Computed values

HSE06 at r2SCAN's lattice gives a fluorine–oxygen defect pair (Fᵢ–O_F) in fluorite CaF₂ (C3v-symmetric defect, net charge 0) (remark: the ground state's spin is unsure; the defect has a further local mode, which wasn't calculated) an O-F bond distance at the defect site of 1.449 Å.